Computed values

1. K3Na2SnP3 (space group Cmce), Sn monovacancy, at the allowed chemical potentials that minimize its formation energy: r2SCAN+rVV10 with HSE06 band edges (remark: further charges may be stable) E_form at the VBM (q = -2) 5.18 eV, E_form at the VBM (q = -3) 6.95 eV, E_form at the VBM (q = -4) 9.05 eV
2. Y3WB7(001) (space group Cmcm), top layer B, then B and YWB: r²SCAN work function φ 4.12 eV
3. ytterbium nickel borocarbide (space group I4/mmm): r²SCAN average volume per atom 10.6 Å3/atom
4. Al7BN8 (space group Cm), Zr on Al's site, site 4b at 0.34 0.24 0.17: DD-RSH-CAM (remark: further charges may be stable) E(1+/0) - E_VBM 4.27 eV, E_CBM - E(1+/0) 1.70 eV, E(0/1−) - E_VBM 4.76 eV, E_CBM - E(0/1−) 1.20 eV, E(1−/3−) - E_VBM 5.65 eV, E_CBM - E(1−/3−) 0.32 eV
5. TiPdSi (space group Pnma), neutral Ti monovacancy, titanium-rich environment: r²SCAN unrelaxed formation energy E_f 3.56 eV, change in total magnetic moment 0.0 Bohr magnetons
6. BaZnTe2O7 (space group Ama2), Zn monovacancy, at the allowed chemical potentials that minimize its formation energy: r2SCAN with HSE06 band edges E_form at the VBM (q = -2) 6.65 eV
7. Cd4TeSe2S(102) (space group I-42m), top layer Cd4TeSe2S, then Cd4TeSe2S: r2SCAN+rVV10 γ_surf 0.46 J/m²
8. AuScSnSeS2(010) (space group Cmcm), top layer Sn, then Au, from the bulk band edges: HSE ionization potential 4.68 eV
9. CsSbSe2(110) (space group P2_1/c), top layer CsSe, then SbSe, from the bulk band edges: HSE EA 2.62 eV
10. chromium(III) nitride(211) (space group Immm), top layer N, then Cr: r²SCAN vertical relaxation of surface nitrogen (negative towards the centre of the slab) -0.20 Å
11. Ag2InAlSe4(101) (space group I-4), top layer Se, then In, from the bulk band edges: HSE EA 4.63 eV
12. 3R-moly disulfide, Mo self-interstitial: r2SCAN+rVV10 with HSE06 band edges (remark: further charges may be stable) E(2+/1+) - E_VBM 0.41 eV, E_CBM - E(2+/1+) 1.01 eV, E(1+/0) - E_VBM 1.07 eV, E_CBM - E(1+/0) 0.35 eV
13. ZnBeSi2N4 (space group I-4), Ni-on-Zn substitution: r2SCAN with HSE06 band edges number of unpaired electrons per defect of charge +1 3, number of unpaired electrons per defect of charge 0 2, number of unpaired electrons per defect of charge -1 1
14. scheelite-type zirconium orthogermanate, pair of Ge_Zr and Zr_Ge antisite defects, charge: 0: r²SCAN antisite pair formation energy (nearby sites) 2.75 eV
15. Pt4B(01-12) (space group R-3m), top layer 2 Pt, then Pt2B: r²SCAN directionally averaged tensile surface stress 2.7 N/m
16. Gd0.125Bi0.875VO4 (space group I4_1/amd), random solid solution: r²SCAN average sphere-integrated spin moment magnitude per Gd atom 6.88 Bohr magnetons